DFT results

CuAlGe2As4 in No. 121 | r²SCAN | density 5.01 g/cc | energy above the lowest-energy combination of other phases 21 meV per atom | cohesive energy 3.52 eV per atom | electronic density of states at the Fermi level N(EF) 0.04 per eV per atom
NiBe in Pm-3m | r²SCAN | density 6.48 g/cc | energy above the lowest-energy combination of other phases -81 meV per atom | cohesive energy 4.69 eV per atom | electronic density of states at the Fermi level N(EF) 0.53 per eV per atom; vs observed: density 6.25 g/cm³ (B2)
wurtzite-stannite Ag2HgSnSe4 | r²SCAN | density 6.27 g/cc | energy above the lowest-energy combination of other phases -10 meV per atom | cohesive energy 2.74 eV per atom | electronic density of states at the Fermi level N(EF) 0.004 per eV per atom; vs observed: density 6.523 g/cm³ (orthorhombic, calculated from X-ray data)
Li2CuF6 (lithium copper fluoride) in No. 136 | r²SCAN | density 3.47 g/cc | cohesive energy 3.52 eV per atom
Sr2VReO6 in I4/mmm | r²SCAN | density 7.04 g/cc | energy above the lowest-energy combination of other phases 51 meV per atom | cohesive energy 5.98 eV per atom | electronic density of states at the Fermi level N(EF) 0.24 per eV per atom
orthorhombic Ca2Si in Pnma | r²SCAN | density 2.17 g/cc | cohesive energy 3.49 eV per atom; vs observed: density 2.12 g/cm³ (X-ray)
intermetallic CeAgAl3 in No. 107 | r²SCAN | density 5.30 g/cc | energy above the lowest-energy combination of other phases -23 meV per atom | cohesive energy 3.95 eV per atom | electronic density of states at the Fermi level N(EF) 0.29 per eV per atom
brunogeierite (iron orthogermanate) | r2SCAN+U | density 5.50 g/cc | energy above the lowest-energy combination of other phases -43 meV per atom; vs observed: density 5.51 g/cm³ (spinel, calculated from cell)
MgV3O6 (magnesium vanadium oxide) in No. 146 | r2SCAN+rVV10 | density 4.62 g/cc | electronic density of states at the Fermi level N(EF) 0.199 per eV per atom
Ba2TiSnS6 (barium titanium tin sulfide) in No. 164 | r2SCAN+rVV10 | density 4.39 g/cc | energy above the lowest-energy combination of other phases 73 meV per atom | cohesive energy 4.73 eV per atom
CoNi5Ir in P1 | r²SCAN | density 11.53 g/cc | energy above the lowest-energy combination of other phases 10 meV per atom | cohesive energy 5.02 eV per atom | electronic density of states at the Fermi level N(EF) 0.93 per eV per atom
KCr2F7 in Imma | r2SCAN+U | density 3.24 g/cc | energy above the lowest-energy combination of other phases 23 meV per atom
CsSbTe2 in R-3m | r2SCAN+rVV10 | density 5.45 g/cc | cohesive energy 2.77 eV per atom
Rb2MgSiSe4 in No. 121 | r2SCAN+rVV10 | density 4.00 g/cc | cohesive energy 3.60 eV per atom
Ta3Co3C (tantalum cobalt carbide) in No. 227 | r²SCAN | density 13.41 g/cc | energy above the lowest-energy combination of other phases 57 meV per atom | cohesive energy 6.82 eV per atom | electronic density of states at the Fermi level N(EF) 0.95 per eV per atom
CsYSe2 (cesium yttrium selenide) in No. 194 | r2SCAN+rVV10 | density 4.94 g/cc | energy above the lowest-energy combination of other phases -91 meV per atom | cohesive energy 4.68 eV per atom
intermetallic ReBe2 in No. 227 | GGA-PBE | density 11.48 g/cc | energy above the lowest-energy combination of other phases 11 meV per atom | cohesive energy 5.46 eV per atom | electronic density of states at the Fermi level N(EF) 0.35 per eV per atom; vs observed: ReBe2 (P63/mmc): density 11.632 g/cm³ (X-ray density)
intermetallic V3Co2Ru4Be3 in No. 164 | r²SCAN | density 8.45 g/cc | energy above the lowest-energy combination of other phases 14 meV per atom | cohesive energy 5.36 eV per atom | electronic density of states at the Fermi level N(EF) 0.45 per eV per atom
KLi2AlF6 in Cmcm | r²SCAN | density 2.43 g/cc | energy above the lowest-energy combination of other phases 27 meV per atom | cohesive energy 4.74 eV per atom
Li2HgO2 (lithium mercury oxide) in No. 139 | r²SCAN | density 7.09 g/cc | energy above the lowest-energy combination of other phases -7 meV per atom | cohesive energy 3.22 eV per atom
B2 PdAl | GGA-PBE | density 7.61 g/cc | cohesive energy 4.44 eV per atom | electronic density of states at the Fermi level N(EF) 0.32 per eV per atom; vs observed: density 7.812 g/cm³ (cubic, phase stable above 1128 K, X-ray)
Y2Al2C3 in R-3m | r2SCAN+D3 | density 4.61 g/cc | energy above the lowest-energy combination of other phases -22 meV per atom | electronic density of states at the Fermi level N(EF) 0.046 per eV per atom
Fe(OH)Cl in No. 26 | GGA-PBE | density 3.23 g/cc | energy above the lowest-energy combination of other phases 98 meV per atom | cohesive energy 3.79 eV per atom
Cs2CoO3 in Cmcm | r2SCAN+U+rVV10 | density 4.73 g/cc | energy above the lowest-energy combination of other phases 25 meV per atom